First-principles data

With LDA on r2SCAN+rVV10 geometries, we obtain for a freestanding (001)-oriented tetragonal Hf₀.₅Zr₀.₅O₂ (P42/nmc) thin film with a thickness of 6 cation layers (hkl relative to a 3.6 Å × 3.6 Å × 5.2 Å cell, alternating Hf and Zr cation planes, each surface covered with 3 H₂O per 26 Å² cell) (remark: not checked against measurements; the film left that phase as it relaxed, and what it became depends on the search) a surface excess energy per unit area relative to the parent crystal and gaseous H₂O at 0 K, averaged over both sides of -1.119 J m-2 and an E_form from bulk monoclinic P21/c and free molecular H₂O at 0 K of -213.8 meV per cation. With r2SCAN+rVV10, we obtain for a vacuum-separated ZrO₂ (001) slab containing 6 cation planes and constructed from the non-centrosymmetric orthorhombic structure (space group Pca2_1) ([001] polar axis, two-sided HCl adsorption, 1 per side per 27 Å² cell, sides defined by the as-cut polarization) (remark: not checked against measurements; the film left that phase as it relaxed, and what it became depends on the search) a surface excess energy per unit area relative to the parent crystal and gaseous HCl at 0 K, averaged over both sides of 0.777 J m-2 and an E_form from bulk monoclinic P21/c and free molecular HCl at 0 K of 250.4 meV per cation.